adsorbed C2H2 on a bare monoclinic HfO2 (-111) surface, non-dissociative adsorption, θ = 0.76 nm⁻²; r²SCAN+rVV10; minimum C-Hf distance between adsorbate C and surface Hf: 2.28 Å; minimum C-O distance between adsorbate C and surface O: 1.41 Å; largest adsorption-induced change in C-C bond length: 0.137 Å; largest adsorption-induced change in C-H bond length: 0.031 Å